DFT results

* Al4Co5W [P4/mmm]: PBEsol D(E) averaged from about 0.2 eV below to about 0.2 eV above EF 0.474 states/eV per atom
* NbHf2S3Te3 [P3m1], bismuth-on-tellurium substitution (site 2 of 3), 1 in every 12 substituted: HSE06+D3(BJ) D(E) averaged from about 0.4 eV below to about 0.4 eV above EF 0.368 states/eV per atom
* Tl3Ti5 [Cmmm]: PBEsol magnetic moment 0.09 μ_B/atom
* Au5Pd7(100) surface [C2/m], 19.2 Å thick: GAM D(E) averaged from about 0.2 eV below to about 0.2 eV above EF 1.161 states/eV per atom